Simulation summary

Compound & Space group & System & Functional & Strain energy [meV atom⁻¹] & ⟨σ∥⟩ (tension positive) [GPa] \\
\hline
NaK2H2F & Cm, monoclinic & -2.4% biaxial strain in the (001) plane & DFT-PBEsol & 3.301 & -1.256 \\